* Si3N4, recoil event initiated on the silicon sublattice, β-Si3N4 structure, bonded to 4 N, 182-atom cell at 0 K, kicked along [0.18 -0.36 0.18 -1], 49° from pointing at a bonded neighbour, on a line that passes 0.8 Å from the Si atom 4.1 Å ahead, one trajectory after a recoil of 67.5 eV: PBEsol on r2SCAN geometries (remark: not checked against measurements) trajectory maximum of E_pot − E_pot(perfect crystal) 45.48 eV